Computed values

crystal	symmetry	system	theory	theoretical bandgap energy [eV]
Cr1 Ti2(101) surface	#139	11.6 Å slab	DFT-PBEsol	0.00
Ca2 Cr1 N3	#2	-	HISS	2.62
Cu1 Rh3(11$\bar{2}$0) surface	#187	4.0 Å slab	DFT-HSE06	0.00
Mg5 Pt1 Rh4(110) surface	#123	4.4 Å slab	DFT-HSE06	0.00
As1 Bi1 Sr1(001) surface	#63	10.8 Å slab	r2SCAN+D3(BJ)+SOC	0.00
H2 Lu1 O2 S2 Y1	#6	-	DD-r2SCANH	4.36
Ca4IrCu	C2/c	(001) surface, 5.3 Å film	HISS	0.00
Al2 Cu1 Ni2 Ti1(010) surface	#38	4.2 Å slab	HISS	0.00